Simulation summary

| Formula | Symmetry | System | Functional | Remark | Result |
|---|---|---|---|---|---|
| intermetallic TaNb<sub>2</sub>Mo<sub>3</sub> | Amm2, no. 38 | - | WC | - | density of states within about 0.2 eV of the Fermi level 0.655 states/eV per atom |
| intermetallic Fe<sub>4</sub>Co(0001) surface | P-3m1, no. 164 | 19.2 Å thick layer | HSE12 | doubtful: it includes the strain energy of another functional's geometry | surface energy 2.57 J/m2 |
| Sr<sub>3</sub>PtGa<sub>3</sub>Ge<sub>2</sub> (strontium platinum gallium germanide) | P31m, no. 157 | neutral Sr vacancy, simulation box of 27 atoms | DFT (PBEsol) | doubtful: this method may have relaxed the cell to another structure than the given one | density of states within about 0.4 eV of the Fermi level 0.451 states/eV per atom |
| intermetallic La<sub>2</sub>PdGa<sub>10</sub> | - | (101)-cut slab, thickness t ≈ 13 Å (ordered-cell indices), In substitution at the outermost Ga sites | r2SCAN meta-GGA | - | density of states within about 0.2 eV of the Fermi level 0.310 states/eV per atom |
| LuTeH | P-6m2, no. 187 | - | HSE06 hybrid DFT | - | volume 18.4 Å³/atom |
| ZnHfN<sub>2</sub> (zinc hafnium nitride) | P3m1, no. 156 | (11-20) surface plane, 8.1 Å thick layer | HSE06 hybrid DFT | - | mean distance to the nearest neighbour 1.966 Å; distance between the film's outermost nuclei 6.908 Å; shortest distance between two atoms 1.850 Å |
| CdHg<sub>2</sub>SSe<sub>2</sub> | Cm, no. 8 | - | r2SCAN meta-GGA | - | lattice constant a 7.442 Å; lattice constant b 12.90 Å; lattice constant c 7.026 Å |
| TaVSi (tantalum vanadium silicide) | P4/nmm, no. 129 | - | MS0 | doubtful: it includes the strain energy of another functional's geometry | formation energy -0.50 eV/atom |